DFT results

the gas-phase reaction LaBr3 + H2O → LaBr2(OH) + HBr was studied in ωB97M-V//PBE0-D3(BJ) (remark: not checked against measurements), where its ΔH(298 K) of reaction equals 38.5 kJ/mol, its reaction Gibbs free energy at 298 K and 1 bar equals 34 kJ/mol, its reaction Gibbs free energy at 500 K and 1 bar equals 30 kJ/mol and its reaction Gibbs free energy at 700 K and 1 bar equals 25 kJ/mol.
Within ωB97M(2)//PBE0-D3(BJ), the gas-phase reaction GaMe2(OEt) → GaMe2(OH) + C2H4 (remark: not checked against measurements) is found to have a ΔH(298 K) of reaction of 54.8 kJ/mol.
the gas-phase protolysis Mo(CH2CHCH2)Cp(CO)2 + HCOOH → Mo(HCOO)Cp(CO)2 + CH3CHCH2 was studied in r2SCAN-D4//ωB97X-D3(BJ) (remark: the same calculation in ωB97M-V missed its lab check on transition metals' reaction enthalpies), where its molar reaction enthalpy Δ_rH at T = 298 K equals -10.3 kJ/mol.
the gas-phase reaction OCHCHCO → CHCHO + CO was studied in RPBE//PBE0-D3(BJ) (remark: not checked against measurements; a species has a lower, rearranged form), where its enthalpy change for the reaction at 298 K equals 324.6 kJ/mol.
the gas-phase reaction CH3N(CH3)CH2CHNCH3 → HN(CH3)2 + CH2CHNCH2 was studied in r2SCAN+rVV10//PBE0-D3(BJ) (remark: not checked against measurements), where its enthalpy change for the reaction at 298 K equals 84.9 kJ/mol.
Within r2SCAN-D4//PBE0-D3(BJ), the gas-phase reaction BH2(OEt) → BH3 + MeCHO (remark: not checked against measurements) is found to have a ΔH(298 K) of reaction of 221.0 kJ/mol.
the gas-phase metathesis Si(CH3)3(N(CH3)2) + AlH3 → SiH(CH3)2(N(CH3)2) + AlH2(CH3) was studied in PW6B95-D3(BJ)//ωB97X-D3(BJ) (remark: not checked against measurements), where its molar reaction enthalpy Δ_rH at T = 298 K equals 0.6 kJ/mol.
Within ωB97M-V//PBE0-D3(BJ), the gas-phase reaction Al(iPr)3 + NH3 → Al(iPr)2(NH2) + C3H8 (remark: not checked against measurements) is found to have a ΔH(298 K) of reaction of -118.7 kJ/mol, a reaction Gibbs free energy at 298 K and 1 bar of -120 kJ/mol, a reaction Gibbs free energy at 500 K and 1 bar of -123 kJ/mol and a reaction Gibbs free energy at 700 K and 1 bar of -126 kJ/mol.